Simulation summary

We ran HSE06 hybrid DFT on iridium at the silicon position in tetragonal zirconium orthosilicate (I41/amd) (atoms exchanged with reservoirs of the pure elements) (remark: an unsure finite-size correction; a hybrid suits this metal reservoir poorly; not checked against measurements) and found that its defect formation energy at the valence band maximum (q = -5) is 34.65 eV.
When an O atom (of a hydroxyl; neighbours In at 2.13 Å (which has 6 O), Ga at 2.20 Å (5 O), In at 2.25 Å (6 O); H at 0.974 Å; 0.97 Å from the defect) at interstitial H (charge +1; as a hydroxyl; nearest metals Ga at 2.2 Å, In at 2.6 Å, In at 2.6 Å, In at 2.7 Å and In at 2.7 Å) in a-InGaO (In:Ga = 3:1) (1 eV broadening, energies calibrated against the measured ZnO peak) is calculated with LAK with a full core hole on r²SCAN geometries (remark: such values missed their lab check; a learned potential made the glass), the E_onset (O K-edge, σ = 0.25 Mb) is 533.42 eV, the O K-edge absorption centroid position in the 528–548 eV window is 539.80 eV, the O K-edge XANES peak energy (peak 1 of 4) is 535.3 eV, the hν at the 2nd of 4 O K-edge absorption maxima is 537.5 eV, the position of the 3rd of 4 oxygen K-edge X-ray absorption peaks is 540.1 eV and the O K-edge XAS peak position (4th of 4 peaks) is 542.2 eV.
When the transition state in the aqueous cleavage of the Ge-H bond of Ge(SiH3)3-H (a cluster model of SiGe) by water (helped by NH3) (3 further explicit waters, etchant at 1 mol/L, direct path with no adduct; at this point: Ge-O forms, Ge-H breaks and H transfer) is calculated with B3LYP-D4/C-PCM, the length of the Ge–H bond to the leaving group is 2.059 angstrom, the imaginary-mode frequency νi (magnitude) is 1198 1/cm, the length of the forming Ge–O bond is 1.974 angstrom and the ∠(incoming group···central atom–leaving group) is 178 degrees.
When Bi on Ti's site in TiC (Fm-3m) (rich limits set by the pure elements or spontaneous vacancies, ignoring other compounds) is calculated with RPBE on r²SCAN geometries (remark: not checked against measurements), the solution energy of Bi under Ti-rich conditions, relative to bulk Bi is 8.08 eV and the solution energy of Bi under C-rich conditions, relative to bulk Bi is 7.58 eV.
We ran r²SCAN + Kubo-Greenwood on PBEsol geometries on randomly placed Ge atoms on Mo sites in Mo (Im-3m) (12.0 per 100 lattice sites, atoms at rest, averaged over directions) and found that its ρ_res is 95.2 uOhm cm and its residual electrical resistivity normalized by defect concentration is 7.9 μΩ cm per % of sites.
We ran HSE06 hybrid DFT on an O atom (bonded to 1 Ga at 1.93 Å, 1 Zn at 2.07 Å and 2 In at 2.14 to 2.31 Å; 3.2 Å from the defect's centre; 3.2 Å into the amorphous InGaZnO4 from the interface) at an O vacancy with added Cl (charge +1; 6.4 Å into the amorphous InGaZnO4 from the interface) in a stack of amorphous SiO2 on an amorphous InGaZnO4 substrate (structural model 2) (remark: one small model of the interface; includes a wider rearrangement of the stack) and found that its q_IAO(O) in the ground state is -0.91 e.
When H2(ads) → 2 H(ads) on Co/Si-terminated CoSi(100), H precoverage 17.9 nm⁻² (1.17 nm² surface supercell) is calculated with r²SCAN+rVV10//rev-vdW-DF2 (remark: not checked against measurements; the slab's lower magnetic state isn't used), the reaction energy at infinite separation of the adsorbed species is -0.14 eV.
When an ordered alloy with Cd on 1 of 8 In sites in indium(III) phosphide (F-43m) (electrically neutral F-43m cell of In7CdP8, shear loading along [11-2] on (111), fully relaxed apart from the imposed shear) is calculated with r2SCAN meta-GGA, the Cauchy shear stress at 1.4% shear strain is 0.26 GPa, the Cauchy shear stress at 3.5% shear strain is 0.65 GPa, the Cauchy shear stress at 7% shear strain is 1.26 GPa, the Cauchy shear stress at 10.5% shear strain is 1.84 GPa, the Cauchy shear stress at 14% shear strain is 2.36 GPa and the Cauchy shear stress at 17.5% shear strain is 2.81 GPa.
We ran HSE06 hybrid DFT on strontium at the zirconium position in ordered Hf0.5Zr0.5O2 (P-1) (atomically ordered alloy) (remark: a further charge may be stable) and found that its highest stable charge state is 1 e and its lower end of the stable charge-state range is -2 e.
We ran r²SCAN ΔSCF on HSE06 geometries on a C atom (bonded to 3 Si at 1.79 to 1.80 Å; 2.4 Å from the defect's centre; 1.0 Å into the 4H-SiC from the interface at the Si face (0001) of 4H-SiC) at a Si vacancy with added 2 H (charge -1; spin moment 1 μB; 3.4 Å into the 4H-SiC from the interface at the Si face (0001) of 4H-SiC) in a stack of SiO2 on the polar faces of 4H-SiC (remark: atoms' shifts narrowly missed their lab check; one small model of the interface; the mean of any spin-split line) and found that its EB(C 1s) − ⟨EB⟩(C 1s inside defect-free 4H-SiC) is -1.89 eV.
When Bi on Si's site next to Te on Si's site in diamond cubic Si (Fd-3m) (in its lowest form at each charge) is calculated with HSE06 hybrid DFT, the ε(0/+1) − Ev is 1.04 eV, the rate of change with pressure of ET − EV for the (+1/0) level is -11 meV/GPa and the ∂(E_CBM − ε(+1/0))/∂P is -7 meV/GPa.
When B on Al's site next to Ca on Al's site in wurtzite AlN (P63mc) (charge -1, Cs symmetry, local vibrational mode: the 3rd highest of 3, mostly of atoms other than the defect's B, in a phonon gap) is calculated with PBEsol at r²SCAN's lattice (remark: its lab check passed, but had no case like this), the harmonic wavenumber ν̃ is 598 1/cm.
When O2 adsorbed on Ru(0001) precovered with 2.9 PF3 per nm² (1.02 nm² cell) is calculated with optB88-vdW//rev-vdW-DF2 (remark: the same calculation in rev-vdW-DF2 missed its lab check on clean surfaces; an adsorbed state may be short-lived), the adsorbate binding energy (negative = attractive) is -2.29 eV.
We ran r²SCAN+rVV10 on rev-vdW-DF2 geometries on an ordered monolayer of the phosphonic acid C11H26NO3P (R-PO(OH)2 → RPO3H* + ½ H2, R = 11-aminoundecyl) on bare Ni(111) substrate (coverage 3.21 molecules nm⁻², 1 per surface cell) (remark: not checked against measurements) and found that its ΔE_rxn per molecule (vs uncoated surface + gas, negative if favourable) is -2.82 eV and its substrate work function before coating is 5.01 eV.
When a surface Hf atom (bonded to 6 O, and to O of the adsorbate; 1.6 Å below the adsorbate-free surface's top heavy atom) beside the adsorbed product of the step O-H* + O-AlMe(OiPr)* → (O)2Al(OiPr)* + CH4 (earlier: AlMe2(OiPr) monomer binds at O-H and loses Me as CH4) on hydroxylated monoclinic HfO2(-111) surface (2.3 terminal OH/nm², 2.3 bridging OH/nm²) (adsorbed at a surface density of 0.76 × 10¹⁴ per cm²) is calculated with HSE06 ΔSCF on r²SCAN+rVV10 geometries (remark: its lab check passed, but had no case like this; the product may have lower forms; less sure for a transition metal in a compound), the Hf 4f7/2 binding energy shift relative to the substrate peak is 0.29 eV.
When an O vacancy near the interface of SiO2 on Si0.75Ge0.25(001) at the in-plane lattice constant of Si (5.7 Å into the amorphous SiO2 from interface 1, total charge 0, reaction: Si-Si + a free H atom → Si• + H-Si, or a bridge of H) is calculated with r²SCAN + harmonic transition-state theory (remark: one path at one site in one model; only H's modes are counted; no tunnelling; not checked against measurements), the reverse-rate isotope ratio, H over D, at T = 125 °C is 4.3 and the reverse-rate isotope ratio, H over D, at T = 400 °C is 2.3.
When the reaction Pt(MeCp)(CH3)3(g) + 9 N2H4(g) → Pt(s) + 9 HCN(g) + 8 H2(g) + 9 NH3(g) is calculated with CCSD(T) with measured sublimation enthalpies, the 298 K reaction enthalpy is -3.10 eV.
When Zr at the Mo/TiN coincidence phase boundary, (110) plane of Mo against the N-terminated (111) plane of TiN (on the most strongly compressed Mo site, 0.98 nm²/solute, 14:13 matched surface cells, rotated 0.8°, TiN strained by 0.2%/-2.7%) is calculated with r2SCAN meta-GGA (remark: not checked against measurements; an idealized interface, with no sites tried inside the TiN), the segregation energy ΔE_seg from a bulk Mo substitutional site (negative if bound) is -1.39 eV.
We ran binary-encounter-Bethe (BEB) theory on G0W0 levels//ωB97X-D3(BJ) on gaseous SiFBr2 (name: dibromofluorosilyl radical) (remark: not checked against measurements) and found that its electron-impact total ionization cross section (TICS) at 70 eV is 12.0 Å², its electron-impact total ionization cross section (TICS) at 100 eV is 11.4 Å², its electron-impact total ionization cross section (TICS) at 200 eV is 8.85 Å², its electron-impact total ionization cross section (TICS) at 500 eV is 5.11 Å² and its electron-impact total ionization cross section (TICS) at 1000 eV is 3.07 Å².
When an O atom (bonded to 4 Zn; 2.93 Å from the defect) at an O vacancy holding two H (charge +2; as one H on metal and a hydroxyl; the missing O was bonded to 4 Zn; nearest metals Zn at 1.7 Å, Zn at 2.0 Å, Zn at 2.2 Å, Zn at 2.6 Å and In at 3.1 Å) in a-InZnO (In:Zn = 1:5) is calculated with LAK on r²SCAN geometries (remark: such values missed their lab check; a learned potential made the glass; includes a lasting rearrangement of the glass; the sign means little, as η is near 1), the electric quadrupole coupling constant C_Q of the O-17 nucleus is 1.99 MHz.
We ran r²SCAN with a full core hole on an O atom (neighbours Ga at 1.82 Å (which has 4 O), In at 2.07 Å (5 O), In at 2.09 Å (6 O)) in a-InGaO (In:Ga = 1:1) (defect-free quenched configuration #7, spectral broadening 1 eV, measured ZnO peak used as the energy calibration standard) (remark: such values missed their lab check; a learned potential made the glass) and found that its E_onset (O K-edge, σ = 0.25 Mb) is 532.13 eV, its O K-edge absorption centroid position in the 528–548 eV window is 538.69 eV, its O K-edge XANES peak energy (peak 1 of 3) is 533.4 eV, its hν at the 2nd of 3 O K-edge absorption maxima is 538.7 eV and its position of the 3rd of 3 oxygen K-edge X-ray absorption peaks is 545.1 eV.
When the reaction O-H* + Hf(NEtMe)4 → O-Hf(NEtMe)3* + HNEtMe (first ligand exchange) on β-Ga2O3(010), hydroxylated, terminal OH 5.8 nm⁻², bridging OH 5.8 nm⁻² (surface cell area 1.37 nm²) is calculated with HSE06-D3(BJ)//r²SCAN+rVV10 (remark: r2SCAN+rVV10 missed its lab check on barriers; a barrierless path may exist; a lower path may exist; the path ends above the lowest product, and the step's own rise may be far lower), the overall reaction barrier, maximum energy rise from any state to a subsequent state, including product desorption is 0.71 eV.
We ran rev-vdW-DF2 on Al–ligand bond cleavage in adsorbed Al(N(CH3)2)3Cl yielding surface-bound Al(N(CH3)2)2Cl and N(CH3)2 fragments on Al-terminated NiAl(100) and found that its Al-N bond length in the transition state (breaking bond) is 3.02 angstrom, its rigid-slab imaginary frequency at the first-order saddle point, given as a positive number is 126 1/cm, its q_ads(TS), net Bader charge is -1.84 e and its ΔE_ZPE‡ for the forward reaction is -0.07 eV.
When atomic Al on Al-precovered Rh(111) (11.4 Al/nm²) (1.57 nm² surface supercell) is calculated with rev-vdW-DF2 (remark: the surface itself rearranges; the layer has a lower arrangement that the search missed; the search may have missed a lower arrangement of the layer), the q_ads (Bader) is 0.96 e, the work function shift upon adsorption is 0.00 eV and the upper end of the adsorbate's harmonic vibrational spectrum is 252 1/cm.
We ran HISS on oxygen at an interstitial site complexed with a vacancy on the silicon sublattice in zinc-blende Si0.5Ge0.5 (ordered alloy, total magnetic moment 0 μB for q = 0 and 1 μB for q = -1) (remark: the same atoms are lower as another defect; this method missed its lab check) and found that its acceptor ionization energy (-1/0) is 0.65 eV and its Ec − ε(-1/0) is 0.70 eV.
When an O atom (bonded to 3 In and 1 Ga; 2.83 Å from the defect) at two interstitial H from a split H2 (charge 0; as one H on metal and a hydroxyl; the metals nearest to either H are In at 1.7 Å, Ga at 2.5 Å, In at 2.7 Å, In at 2.8 Å and In at 3.0 Å) in amorphous In-Ga oxide (In:Ga = 2:1) is calculated with HSE06 on r²SCAN geometries (remark: such values missed their lab check; a learned potential made the glass), the electric quadrupole coupling constant C_Q of the O-17 nucleus is -1.45 MHz.
When the recoil ejection of AlBr2 from the surface of initially bare Al(111), then modified (added Br: 10.9 per nm²) (kick along the outward normal to the group AlBr2 as a whole, which has 2 Al-Br bonds to the surface and whose Al lies 2.06 Å below the highest atom, 0.83 nm² cell at 0 K, one trajectory after a recoil of 1.834 eV, the departing fragment being the kicked atoms with any ligands that hung on them, less any that have broken away) is calculated with r²SCAN molecular dynamics (remark: may be off, as the trajectory didn't conserve energy well), the restoring force on the departing fragment at 39.03 fs is 1.50 eV/Å, the restoring force on the departing fragment at 89.67 fs is 1.44 eV/Å, the restoring force on the departing fragment at 179.27 fs is 1.00 eV/Å, the restoring force on the departing fragment at 522.1 fs is 0.21 eV/Å, the restoring force on the departing fragment at 1133.74 fs is -0.23 eV/Å and the restoring force on the departing fragment at 1285.68 fs is 0.20 eV/Å.
When GaN(0001), with NH2 on three in four of the top Ga atoms and NH3 on the rest, after adsorbing 3.8 HF per nm² (1.05 nm² cell) is calculated with r²SCAN+rVV10 (remark: the polar slab has an unscreened field), the mean Bader charge of lifted surface N bonded to 1 H from the added atoms, before modification is -1.31 e and the average Bader atomic charge after the modification, for lifted surface N bonded to 1 of the added H is -1.11 e.
When H-passivated Ge(111) slab, one H per top Ge atom, with 3.2 H per square nanometre adsorbed on it (surface unit cell of 1.25 nm²) is calculated with RPBE//r²SCAN+rVV10 (remark: a rebuilt layer, which a real surface needn't reach; r2SCAN+rVV10 missed its lab check on level shifts), the E_vac(modified) − E_vac(unmodified), each relative to the potential deep in the slab is -0.01 eV.
When a single indium atom on the (111) face of iridium is calculated with RPBE (remark: the same calculation in r2SCAN+rVV10 missed its lab check on barriers), the activation energy for adatom hopping along the easiest direction is 0.030 eV.
We ran optB86b-vdW on r²SCAN geometries on manganese diffusion by exchange with a vacancy in hexagonal rhenium (P63/mmc) (on the Re sublattice, in a pair with one Re vacancy) (remark: the same calculation in r2SCAN missed its lab check on differences between solutes) and found that its Q with thermal equilibrium vacancies is 4.84 eV and its Ea for diffusion at constant cv is 1.50 eV.
When chlorine at an interstitial site in cubic vanadium (Im-3m) (P_Cl2 = 1 bar, solid solution only, compounds not considered) is calculated with r2SCAN meta-GGA (remark: not checked against measurements; run without spin, though r2SCAN would give the crystal moments), the common logarithm of the equilibrium Cl-to-host atom ratio in solid solution at 100 °C is -15.1, the common logarithm of the equilibrium Cl-to-host atom ratio in solid solution at 400 °C is -10.4 and the common logarithm of the equilibrium Cl-to-host atom ratio in solid solution at 800 °C is -8.2.